First-principles data

| Formula | Symmetry | Case | Functional | MLIP molecular adsorption energy of NH3 (MLIP-relaxed structures) [eV] |
|---|---|---|---|---|
| LaZrSn | I4/mmm | (001) surface plane | PET-MAD | -0.56 |